Computed values

orthorhombic NpRhIr2B2 (Cmmm, #65) / r²SCAN / electrons per atom (filled shells, Ir 5d) 7.8 / band centre from the Fermi level (filled shells, Ir 5d) -3.89 eV / electrons per atom (filled shells, B 2p) 2.4 / band centre from the Fermi level (filled shells, B 2p) -4.90 eV
rhombohedral NaSbTeS (R3m, #160) / r²SCAN+rVV10 / mean electron effective mass 0.22 electron masses
monoclinic Rb2KLaCl6 (P21/c, #14) / r²SCAN+rVV10 / electrons per atom (filled shells, Rb 4p) 6.0 / band centre from the valence band top (filled shells, Rb 4p) -8.09 eV / electrons per atom (filled shells, K 3p) 6.0 / band centre from the valence band top (filled shells, K 3p) -10.65 eV / electrons per atom (filled shells, La 5d) 1.6 / electrons per atom (filled shells, La 4f) 0.2
Nb2W3Mo3 (Immm) / r²SCAN / nearest neighbours (W–Mo) 2.74 Å / nearest neighbours (W–W) 2.74 Å / nearest neighbours (Mo–Mo) 2.75 Å / nearest neighbours (Nb–Mo) 2.78 Å